Calculated properties

Q: What does r²SCAN on HSE06 geometries give for a Mg dopant on an In site complexed with a N dopant on an O site in cubic indium oxide (charge +2, spin 1, on the In site with 6 O at a mean 2.19 Å, about C1 symmetry, nucleus: In with 5 O at 2.07 to 2.19 Å, 3.07 Å from the atom with the most spin) (remark: the isotropic part lacks core polarization)?
A: The isotropic ¹¹⁵In hyperfine coupling a is -7.79 MHz and the axial ¹¹⁵In hyperfine coupling b (A∥ = a + 2b) is 0.59 MHz.

Task: estimate the r²SCAN on HSE06 geometries result for a Ga dopant on a P site in ZB indium phosphide (charge 0, spin 1, about C3v symmetry, nucleus: In with 4 P at 2.55 to 2.56 Å, 6.55 Å from the atom with the most spin, mean of 3 alike) (remark: the ground state is unsure; the isotropic part lacks core polarization; in a test radical the isotropic part was over 25% off the all-electron value).
Answer: isotropic ¹¹⁵In hyperfine coupling a 11.7 MHz and axial ¹¹⁵In hyperfine coupling b (A∥ = a + 2b) 2.19 MHz